DFT results

The band of the bend of SiH bonded to two Cl and O (the lower in wavenumber of 2 such; one mode per cell) at the reacting site after the step O-H* + SiHCl3 → O-SiHCl2* + HCl on amorphous SiO2 with 4.1 OH per nm² (1.5 nm² cell) was studied in DFT (PBEsol) (remark: such values missed their lab check in r2SCAN+rVV10; one small patch, and a learned potential made the glass; the product may have lower forms), where its wave number (harmonic) equals 762 cm^-1.